{"formula": "LuAP (LuAP)", "xc": "r2SCAN+D3", "E_form [eV per atom]": -3.67}
{"formula": "Mn₂ZnGa", "sg": "P4/mmm, tetragonal", "xc": "GGA-PBE", "mean atomic volume [Å^3/atom]": 13.4}